Computed values

| compound | space group | system | functional | remark | average volume per atom [Å^3/atom] |
|---|---|---|---|---|---|
| Sn7Si | P3m1 | +1.5% biaxial strain in the (10-10) plane | r²SCAN+D3(BJ)-ATM | - | 34 |
| ZnGeO2 | P4mm | - | r²SCAN+rVV10 | - | 14 |
| Mo2SSe3 | P-3m1 | P-3m1 order with 5% unlike pairs | GFN1-xTB (tight binding) | doubtful: it relaxed to a cell whose proportions differ from the given one's by over 8% | 20 |
| Ca4CI4 | I4/mmm | - | PBE+D3(BJ) | - | 28 |